DFT results

[r2SCAN] copper oxoselenite (Cu2O(SeO3)) (#12): average volume per atom = 14.6 A^3/atom